1. Ta2V3C4 in C2/m: r2SCAN shear modulus 166 GPa, E 412 GPa
2. HfV2O6 in C2/m, no. 12: r²SCAN+U shear modulus 41 GPa, E 105 GPa
3. AcAg in Pm-3m: r2SCAN shear modulus 20 GPa, E 52 GPa
4. rhombohedral iron(III) fluoride in R-3c, no. 167: r²SCAN+U shear modulus 37 GPa, E 75 GPa
5. Ca2NdNbO6 in Pc, no. 7: r2SCAN shear modulus 68 GPa, E 176 GPa
6. Mg3InN in Pm-3m, no. 221: r2SCAN shear modulus 51 GPa, E 125 GPa
7. CuIn3Sb2Te2 in P-4m2, no. 115: PBEsol shear modulus 20 GPa, E 53 GPa
8. Sr3Ag4Si4 in Immm, no. 71: r2SCAN shear modulus 33 GPa, E 84 GPa
9. Mg15Hf48InN16 in Fmm2, no. 42: r2SCAN shear modulus 79 GPa, E 195 GPa
10. Zr5NiSn3 in P63/mcm, no. 193: r2SCAN shear modulus 64 GPa, E 163 GPa
11. La2Th2C3 in R-3m, no. 166: r2SCAN shear modulus 18 GPa, E 48 GPa
12. Rb2Sn2Te3 in C2/c, no. 15: r²SCAN+rVV10 shear modulus 7 GPa, E 18 GPa
13. In2AlP3 in I-4m2, no. 119: r²SCAN+rVV10 shear modulus 39 GPa, E 99 GPa
14. anhydrous carnotite (KUVO6): r2SCAN shear modulus 19 GPa, E 49 GPa
15. Th2Zr3Si4 in P41212: r2SCAN shear modulus 76 GPa, E 189 GPa
16. cubic double perovskite strontium aluminum niobate: r²SCAN+rVV10 shear modulus 120 GPa, E 297 GPa
17. rubidium metaborate in R-3c, no. 167: r2SCAN shear modulus 12 GPa, E 33 GPa
18. Nb2Te2S in P21/m: r²SCAN+rVV10 shear modulus 40 GPa, E 100 GPa
19. Sr2InGe in P21/m, no. 11: r2SCAN shear modulus 25 GPa, E 61 GPa
20. LaPdI in P-3m1: r²SCAN+rVV10 shear modulus 10 GPa, E 27 GPa
21. Nb3GeC in Cmcm: r2SCAN shear modulus 111 GPa, E 285 GPa
22. ScIr2O6 in P-31m, no. 162: r2SCAN shear modulus 51 GPa, E 141 GPa
23. CaPbAl4O8 in P21, no. 4: r2SCAN shear modulus 45 GPa, E 114 GPa
24. NiIr2O6 in P321, no. 150: r2SCAN shear modulus 117 GPa, E 303 GPa
25. La2Ga3Sn3 in Pmmm: r2SCAN shear modulus 30 GPa, E 76 GPa
26. Ba12Sm4Co5Al3O30 in P1, no. 1: r2SCAN shear modulus 46 GPa, E 119 GPa
27. Ti5Rh6Cu in Immm, no. 71: r2SCAN shear modulus 65 GPa, E 176 GPa
28. La2IrGa in P21/m: r²SCAN+rVV10 shear modulus 19 GPa, E 51 GPa
29. Bi4Ir6O19 in I23: r2SCAN shear modulus 51 GPa, E 134 GPa
30. Na2Ba6Si4O15 in P21/c, no. 14: r2SCAN shear modulus 44 GPa, E 111 GPa
31. Rb2PtC2 in P-3m1: r2SCAN shear modulus 18 GPa, E 46 GPa
32. Ti7Sn4 in R-3m, no. 166: r2SCAN shear modulus 46 GPa, E 121 GPa